1. cubic aluminum phosphide, (111) in-plane biaxial strain of -1.6%: PBEsol on HSE06 bands + spin-orbit coupling electron mobility at 300 K (mean over directions) 576.6 cm²/(V s), electron mobility at 300 K (in the strained plane, on average) 531.1 cm²/(V s), electron mobility at 300 K (normal to the strained plane) 667.4 cm²/(V s), hole mobility at 300 K (mean over directions) 147.1 cm²/(V s), hole mobility at 300 K (in the strained plane, on average) 193.2 cm²/(V s), hole mobility at 300 K (normal to the strained plane) 54.66 cm²/(V s); vs experimental value: unstrained AlP (zincblende, F-43m): electron mobility 80 cm²/(V s) (300 K, intrinsic)
2. B1 strontium sulfide: PBEsol on HSE06 bands + spin-orbit coupling electron mobility at 300 K (mean over directions) 51.68 cm²/(V s), electron mobility at 300 K (along the stress) 51.68 cm²/(V s), electron mobility at 300 K (across the stress, on average) 51.68 cm²/(V s)
3. GaAl2BN4 in I-4, -3% biaxial strain in the (001) plane: PBEsol on HSE06 bands + spin-orbit coupling electron mobility at 300 K (mean over directions) 418.9 cm²/(V s), electron mobility at 300 K (in the strained plane, on average) 465.4 cm²/(V s), electron mobility at 300 K (normal to the strained plane) 326.1 cm²/(V s), hole mobility at 300 K (mean over directions) 73.72 cm²/(V s), hole mobility at 300 K (in the strained plane, on average) 76.92 cm²/(V s), hole mobility at 300 K (normal to the strained plane) 67.33 cm²/(V s)
4. zinc silicon nitride in R$\bar{3}$m, uniaxial [11$\bar{2}$0] strain of -0.5%: PBEsol on HSE06 bands + spin-orbit coupling electron mobility at 300 K (mean over directions) 135.8 cm²/(V s), electron mobility at 300 K (along the stress) 126.5 cm²/(V s), electron mobility at 300 K (across the stress, on average) 140.4 cm²/(V s)
5. YPdP in F$\bar{4}$3m: PBEsol on HSE06 bands + spin-orbit coupling electron mobility at 300 K (mean over directions) 76.50 cm²/(V s), hole mobility at 300 K (mean over directions) 789.3 cm²/(V s)